| Compound | Space group | Functional | Result |
|---|---|---|---|
| TaSe5 | Cmcm | HSEsol | N(E) within ~0.4 eV of EF 0.266 states/eV per atom |
| triclinic InAgMgSe2S | P1, triclinic | PBEsol | volume 25.7 Å3/atom |